DFT results

Q: What does r²SCAN with HSE06 band edges give for Be replacing B in CsTaB2O6 (No. 31) (remark: further charges may be stable)?
A: The transition level ε(0/-) measured from the VBM is 1.42 eV and the transition level ε(0/-) measured down from the CBM is 3.52 eV.